DFT (r2SCAN) gives TiLi3NaS4 (No. 215) an atomic volume of 22.9 Å3/atom.